Calculated properties

In experiments on Bi2Te3 (R-3m), the thermal conductivity is 0.7 W/(m K) (along c, 300 K, lattice part). alpha-Bi$_{2}$Te$_{3}$ was studied in r2SCAN+D3(BJ) (remark: doubtful), where its lattice thermal conductivity κ$_{L}$ along c at room temperature equals 0.574 W/m-K.